Computed values

CCSD(T)//ωB97X-D3(BJ) gives gaseous Ni(OAc) (name: (acetato)nickel) (remark: not checked against measurements; this method's vertical and adiabatic electronic energies are in an impossible order, so at least one is poor) a vertical electron affinity of 0.64 eV.
ωB97M-V//ωB97X-D3(BJ) gives gaseous V(NtBu)F3 (name: (tert-butylimido)trifluorovanadium) (remark: not checked against measurements) a vertical electron affinity of 1.30 eV, an adiabatic electron affinity of 2.21 eV and an anion vertical detachment energy of 2.96 eV.